[WO2Cl(OH)3]2- (solvent: water), six-coordinate, distorted octahedral, singlet spin state by B3LYP-D4/C-PCM with no outer waters → highest harmonic vibrational frequency 3800 cm⁻¹